DFT results

Within PBEsol, quasi-harmonic to first order, Sc2WAl3 in R-3m is found to have a mean linear thermal expansivity at 300 K calculated with the PBEsol functional of 9.0 ppm/°C, a PBEsol mean coefficient of linear thermal expansion (CLTE) between 300 and 1000 K of 9.8 ppm/°C, a thermodynamic Gruneisen parameter γth from PBEsol at T = 300 K of 1.45 and a PBEsol temperature derivative of pressure at constant volume at 300 K of 3.10 MPa/K.